r2SCAN+rVV10 with HSE06 band edges gives a Co substitutional on Mg in ordered Mg₀.₅Cd₀.₅Te₀.₅Se₀.₅ (space group #160) (in the growth that favours it most) an E_f(q = 0, E_F = E_VBM) of 0.45 eV and an E_f(q = -1, E_F = E_VBM) of 1.89 eV. r²SCAN gives a dilute Ge solute in O3 Os1 Pb1 (space group #227) (remark: it replaces Os; with a chemical potential of 0.0 eV for the replaced atom) a heat of solution ΔH_sol from the pure element of -1.86 eV. r2SCAN with HSE06 band edges predicts that an O substitutional on F in barium zinc fluoride (BaZnF₄) (space group #36) (site 4a at 0 0.47 0.36, in the growth that favours it most) has an energy of defect formation with the Fermi level at the gap centre of 1.15 eV. r²SCAN gives the (112) face of Ag2 Si2 Sm1 (space group #139) (outermost layer Si, subsurface SmAg₂) a directionally averaged tensile surface stress of 1.2 N/m. r2SCAN+U predicts that the (001) face of Ca1 Fe4 O6 (space group #63) (outermost layer half a plane of O, subsurface Fe) has a computed forbidden gap width at the crystal surface of 1.00 eV. r²SCAN gives the (001) surface of Al2Ti7O15 (space group C2/m) (ending in O over 2 O) a workfunction of 4.37 eV. r2SCAN with HSE06 band edges gives a Cl-site vacancy in B2 Ba2 Cl1 Ho1 O6 (space group #11) a 300 K emission peak width (FWHM) for capture of a VBM hole by the 0 charge state of 0.56 eV. r2SCAN+rVV10 with HSE06 band edges predicts that a Se substitutional in black elemental phosphorus (space group #64) (in the growth that favours it most) has an E_f(q = +1, E_F = E_VBM) of 1.24 eV, an E_f(q = 0, E_F = E_VBM) of 1.36 eV and an E_f(q = -1, E_F = E_VBM) of 1.85 eV.